diamond cubic Si in Fd-3m, Se on Si's site next to interstitial O, charge +1, Cs symmetry, local vibrational mode: the highest of 2, an asymmetric Si-O-Si stretch; PBEsol at r2SCAN's lattice; harmonic frequency calculated in the 64-atom host supercell with one k-point 1072 cm^-1
α-cristobalite SiO2(101) with 4.9 single silanols per nm², band of the O-H stretch of OH bonded to Si (the lower in wavenumber of 2 such; one mode per cell) at the reacting site after the step O-H* + SiH2I2 → O-SiH2I* + HI, 1.6 nm² cell; r2SCAN+rVV10 (remark: such values missed their lab check in r2SCAN+rVV10; the product may have lower forms); ν̃_harm 3694 cm^-1; fundamental frequency in the Morse oscillator model 3490 cm^-1; ω<sub>harm</sub> (D in place of H) 2691 cm^-1